First-principles data

aqueous [Sn(C6H5N3)(OH)(H2O)2]⁺, distorted seesaw, singlet, ligand bound by 1 ring N, protonated at ring N; ligand, in any protonation state: benzotriazole
functional: ωB97M-V/SMD//B3LYP-D4 with no outer waters
intrinsic atomic orbital (IAO) charge of the Sn atom: 1.14 e
intrinsic atomic orbital charge on the benzotriazole ligand: 0.23 e
average H2O ligand charge (IAO): 0.11 e
q_IAO(OH ligand): -0.60 e
partial charge on the most positive H atom from intrinsic atomic orbital analysis: 0.433 e

an N vacancy near the interface of Si3N4 on the polar faces of GaN, 5.3 Å into the amorphous Si3N4 from interface 2, the N face, (000-1), of GaN against Si3N4, at a site bonded to 3 Si, Fermi level at the VBM of GaN, against N2 molecules
functional: HISS
remark: one site in one model; includes a wider rearrangement of the stack; not converged with the cell's size; not checked against measurements
defect formation energy E_f for q = +3: -3.21 eV

stack of nitrided SiO2 on Si(110), interface #2
functional: DFT-HSE06
remark: one small model of the interface; this method missed its lab check
VBO (VBM of Si minus VBM of amorphous SiO₂): 3.64 eV
conduction band offset, EC(a-SiO₂) − EC(Si): 2.70 eV

clean Si(001)-2×1 with +3.0% in-plane biaxial strain, reaction Ge (second layer) + Si (top layer) → Ge (top layer) + Si (second layer) (direct exchange between the top two layers; the two bonded atoms swap places directly, with no adatom or vacancy to help), cell cross-section 2.51 nm² parallel to the surface
functional: r2SCAN+rVV10
remark: not checked against measurements; a bare dimer is flat rather than buckled in some state; on this stretched face a flat dimer may be lower; other bonds change too
E_rxn: -0.29 eV

a 3-atom Rh cluster on monolayer WS2, lowest heaped or upright form
functional: r2SCAN+rVV10
min. d(Rh–Rh), intracluster: 2.50 Å
shortest interatomic distance to S in the surface: 2.15 Å
sum of the Bader charges of the cluster atoms: 0.33 e
Hirshfeld net spin population N↑ − N↓ of the cluster: 2.7 μB
adhesion energy relative to the free cluster frozen in its supported geometry (positive = bound): 4.01 eV

heavily doped SiGe (F-43m) with 0.926% substitution of Si by Sn ([Sn] = 2.2×10²⁰ cm⁻³), ordered alloy, periodic dopants in charge state q = 0, undoped lattice parameters from r2SCAN, w/o SOC
functional: LAK on r2SCAN geometries
remark: the same calculation in HSE06 missed its lab check
theoretical ΔEg on doping (host-like band edges): -0.011 eV

short-circuited TaN(111)/Ga₀.₆₇Sc₀.₃₃N(0001)/TaN(111) capacitor with a wurtzite film and N-terminated electrodes, 8 cation planes in the film, cation-ordered with zigzag chains of the minority species, lattice mismatch taken up by straining the rock-salt TaN, sharp-interface monodomain model
functional: r2SCAN+rVV10
remark: not checked against measurements
minor principal strain imposed on the electrode to fit the film (positive in tension): 6.5 %
maximum principal strain of the electrode matched to the film (tensile positive): 6.5 %

fluorinated α-Al2O3(0001), with 15.3 F per nm², reaction Al* + 3 F* + 2 Zn(C2H5)2(g) → Al vacancy + AlF(C2H5)2(g) + 2 ZnF(C2H5)(g) at a top Al atom (originally bonded to 3 O and 3 F), 1.37 nm² cell
functional: rev-vdW-DF2//r2SCAN+rVV10
remark: r2SCAN+rVV10 missed its lab check on which materials etch
total reaction energy per atom removed: 5.29 eV

non-defect O atom near the interface of a-InGa₃Zn₂O₈ with an a-Al₂O₃ overlayer, 0.4 Å into the amorphous Al2O3 from interface 2, total charge +1, reaction: O-H → H on another O, sought towards the channel's middle
functional: HISS + transition-state theory with a kT/h prefactor
remark: one path at one site in one model; not checked against measurements
log10(k_reverse [s⁻¹]) at 125 °C, incl. ZPE: 2.0
log10(k_reverse [s⁻¹]) at 400 °C, incl. ZPE: 6.7

the aqueous equilibrium [Ba(H2O)9]²⁺ + C4H4O6²⁻ ⇌ [Ba(C4H4O6)(H2O)7] + 2 H2O, ligand, in any protonation state: L-tartrate
functional: r2SCAN-D4/SMD//B3LYP-D4 with 12 explicit outer waters
remark: the same calculation in ωB97M-V/SMD missed its lab check; the method's mean absolute error on like measurements is 1.9 log units
decadic logarithm of the complexation constant at 25 °C: 3.8

monoclinic HfO₂, Hf-site Co, spin-polarized, total moment 4 μB at charge state +1 and 5 μB at charge state 0, not the lowest-energy structure but a metastable one at charge state +1
functional: DFT-HSE06
remark: the same atoms are lower as another defect; may be a broken-symmetry spin state; the host itself traps this carrier about as well
(0/1+) defect level above the top of the valence band: 0.30 eV
(0/1+) defect level below the bottom of the conduction band: 5.42 eV

AlI2 adsorbed on Al/Co-terminated CoAl(110)
functional: rev-vdW-DF2
remark: this method missed its lab check; a bond is so stretched that an adsorbate may be little more than its pieces; some starts fell apart, so it may be short-lived
ΔEf (vs. Al(s), HI(g), H₂(g)): -4.60 eV

SiH₃SiH₂ adsorbed on the Ni/Si termination of NiSi(111)
functional: rev-vdW-DF2
shortest Si_ads–Si_surf distance: 2.36 Å
maximum Si-H bond length within the adsorbate: 1.50 Å
d(Si–Si) in the adsorbate: 2.35 Å

[Ca(H₂O)₉]²⁺ = [Ca(OH)(H₂O)₆]⁺ + 2 H₂O + H⁺ (aqueous)
functional: PBE0-D3(BJ)/SMD//B3LYP-D4 with no outer waters and a literature proton hydration energy
remark: the same calculation in ωB97M-V/SMD missed its lab check; the method's mean absolute error on like measurements is 4.1 log units
acid dissociation exponent at 25 °C: 10.8

monoclinic ordered Hf₀.₅Zr₀.₅O₂ (space group P2₁, no. 4), Si at an interstitial site, alloy with ordered site occupancies
functional: DFT-HSE06
remark: a lower state may be missing; the host's gap may be too narrow; this method missed its lab check
(2+/4+) defect level above the top of the valence band: 4.03 eV
(2+/4+) defect level below the bottom of the conduction band: 1.71 eV
(0/2+) defect level above the top of the valence band: 4.32 eV
(0/2+) defect level below the bottom of the conduction band: 1.43 eV
(2-/0) defect level above the top of the valence band: 4.90 eV
(2-/0) defect level below the bottom of the conduction band: 0.85 eV

gaseous WHCl4⁺, singlet, cation of: tetrachlorohydridotungsten
functional: ωB97X-D3(BJ)
largest angle subtended at W by Cl and H: 120 deg

gas-phase reaction cyclo[C(CO)CHCHCHCH] → cyclo[CCHCHCHCH] + CO
functional: rev-vdW-DF2//PBE0-D3(BJ)
remark: not checked against measurements
ΔH_298K of reaction: 360.8 kJ mol⁻¹

cubic LiGa (space group Fd3̄m, no. 227), structure optimized with r2SCAN
functional: LAK + Boltzmann transport with a constant mean free path
remark: the same calculation in r2SCAN missed its lab check; may not be converged
apparent Hall density at T = 295 K based on the magnitude of the average RH: 0.781 ×10²² cm⁻³
Hall mobility at 295 K normalized to a 1 nm mean free path: 1.24 cm²/(V s)

eta-TiNi3 (space group P63/mmc), r2SCAN structure
functional: DFT-PBEsol
(ρ₀λ)_a, constant mean free path: 59.8 ×10⁻¹⁶ Ω m²
c-axis ρ₀λ figure of merit in the constant-mean-free-path approximation: 31.7 ×10⁻¹⁶ Ω m²
resistivity-mean free path product ρλ in the constant-λ approximation (from the orientationally averaged conductivity): 46.1 ×10⁻¹⁶ Ω m²

Hf_In near the a-HfO₂/a-In₂O₃ interface, within non-crystalline In₂O₃, 3.0 Å from interface no. 1
functional: DFT-HSE06
remark: one site in one model; shallow levels aren't counted; includes a wider rearrangement of the stack
equilibrium trap charge state with EF at Ev of a-In₂O₃: 3 e
stable charge state at the CBM of amorphous In₂O₃: 1 e

RuAl (space group Pm-3m), interstitial N, most stable site, N next to 2 Al and 4 Ru, N taken from N2 gas
functional: r2SCAN+rVV10 on rescaled r2SCAN geometries
remark: not checked against measurements
heat of solution without zero-point correction: 0.32 eV
solution energy with zero-point vibrational energy (ZPVE) evaluated at the r2SCAN level: 0.36 eV

amorphous In-Ga-Zn oxide (In:Ga:Zn = 2:1:1), Zn atom (neighbours O at 1.87, 1.93 and 2.04 Å; nearest metal Zn at 2.68 Å; 1.93 Å from the defect) at an O vacancy (charge +1; the missing O was bonded to 2 In and 2 Zn; nearest metals Zn at 1.8 Å, Zn at 1.9 Å, In at 2.0 Å, In at 2.4 Å and Ga at 3.7 Å)
functional: LAK on r2SCAN geometries
remark: not checked against measurements; a learned potential made the glass; it may ionize in a larger cell; the isotropic part lacks core polarization; this form is never the stable one in HSE06
⁶⁷Zn isotropic hyperfine parameter A_iso: 104 MHz
principal value of A(⁶⁷Zn) with the smallest magnitude: 97.0 MHz
intermediate-magnitude principal value of the ⁶⁷Zn hyperfine tensor: 102 MHz
zinc-67 principal hyperfine parameter A of largest magnitude: 113 MHz

pair of neutral V and Ba atoms in vacuum, lowest-energy state found, zero impact parameter, as a function of c.m. collision energy
functional: scalar-relativistic CCSD(T)
remark: not checked against measurements; less sure, as one determinant describes the pair poorly
closest-approach distance at 1 eV: 2.162 Å
closest-approach distance at 3 eV: 1.955 Å
closest-approach distance at 10 eV: 1.689 Å
closest-approach distance at 30 eV: 1.425 Å
closest-approach distance at 300 eV: 0.870 Å

isolated Rh adatom on Rh(111) with 0.25 ML I
functional: DFT-PBEsol
remark: the same calculation in r2SCAN+rVV10 missed its lab check on metal adatoms; the added element's arrangement is assumed
ΔE_ads from the free atom (negative = exothermic): -5.435 eV

gadolinium-doped zinc blende AlN, 25 at.% on the cation sublattice, fully relaxed Al₃₆Gd₁₂N₄₈ supercell, one special quasi-random structure
functional: HSE06 on r2SCAN+rVV10 geometries
remark: not checked against measurements; 4f levels left out
ΔE_VBM with respect to the wurtzite phase (aligned at anion sites): -0.10 eV
conduction band edge position relative to the wurtzite conduction band edge, aligned at the anions: -0.16 eV

a-SiO₂ (4.1 OH/nm²), reaction O-H* + Hf(NMe2)4 → O-Hf(NMe2)3* + HNMe2 (Hf(NMe2)4 = tetrakis(dimethylamido)hafnium) at a full inhibitor layer of butylphosphonic acid (bound by BuPO3H2 + OH* → PC4H10O3* + H2O; 3.4 per nm²), less one molecule per cell,, in-plane cell area 1.45 nm², pressure of the gas 10 Pa
functional: transition-state theory on ωB97M-V//r2SCAN+rVV10
remark: not checked against measurements; a higher saddle may lie on the way; an unconfirmed saddle; one patch of a glass that a learned potential made; the separated products may be too high; the slab has a lower form; with estimated vibrations
log10(net TOF / s⁻¹) at 150 °C, without competing reactions: 4.1
log10(net TOF / s⁻¹) at 250 °C, without competing reactions: 4.1
log10(net TOF / s⁻¹) at 350 °C, without competing reactions: 3.9

amorphous In-Ga-Zn-O (In:Ga:Zn = 1:4:1), Ga atom (bonded to 4 O; 2.58 Å from the defect) at interstitial H (charge +1; as a hydroxyl; nearest metals Ga at 2.4 Å, Ga at 2.6 Å, In at 2.6 Å, Ga at 2.8 Å and Ga at 2.9 Å)
functional: DFT-r2SCAN
remark: such values missed their lab check; a learned potential made the glass; includes a lasting rearrangement of the glass
C_Q(⁷¹Ga): 15.3 MHz
electric field gradient asymmetry parameter: 0.51

(312) twin boundary in rutile SnO2
functional: DFT-r2SCAN
remark: from thin grains and few k-points, so it can be tenths of an eV off; the two grains' band edges are offset, which narrows the gap; a lower structure may exist; may depend on the cell's size
position of the highest occupied level relative to the bulk valence band edge: 0.49 eV
E_LUL − E_CBM,bulk: -0.26 eV

protolytic elimination of HCl from RhCl(PF₃)₂ + CH₃OH to form Rh(CH₃O)(PF₃)₂ in the gas phase
functional: collision-limit rate theory on r2SCAN-D4//ωB97X-D3(BJ)
remark: the same calculation in ωB97M-V missed its lab check on rates; no saddle was found, and the real rate may be far lower
upper bound on log10(k∞/cm³ molecule⁻¹ s⁻¹) at 100 °C: -18.3
upper bound on log10(k∞/cm³ molecule⁻¹ s⁻¹) at 200 °C: -16.7
upper bound on log10(k∞/cm³ molecule⁻¹ s⁻¹) at 300 °C: -15.7
upper bound on log10(k∞/cm³ molecule⁻¹ s⁻¹) at 400 °C: -14.9

zincite (ZnO), O-site N complexed with Zn-site Cu, charge 0, spin 1, about C1 symmetry, nucleus: N with 1 Cu at 1.82 Å and 3 Zn at 1.96 to 2.06 Å, part of the defect, 1.82 Å from the atom with the most spin
functional: DFT-HSE06
¹⁴N Fermi contact hyperfine constant: 19.7 MHz
b(¹⁴N) in A∥ = a + 2b: 10.6 MHz
¹⁴N quadrupole coupling constant e²qQ/h: 4.02 MHz
asymmetry parameter η: 0.61
spin density integrated over the atom's Voronoi cell: 0.778 electrons
spin-up minus spin-down s occupation in the atom's PAW sphere: 0.023 electrons

gaseous MeNO2, name: nitromethane
functional: ωB97X-D3(BJ)
zero-point energy EZP: 1.377 eV
ω_min (harmonic): 48 1/cm
highest harmonic vibrational frequency: 3235 1/cm

cubic HfN (space group Fm3̄m, no. 225), Hf-site Ni
functional: RPBE on r2SCAN geometries
remark: not checked against measurements
E_sol(Ni), μ_Ni = E_bulk(Ni), μ_Hf = E_bulk(Hf): 2.66 eV